Task: estimate the WC result for sobolevskite (PdBi) in P63/mmc (on the lattice of PdTe).
Answer: computed band gap 0.00 eV
Experimentally, unstrained PdBi (orthorhombic, Cmc21) has a band gap of 0 eV (a metal, no gap).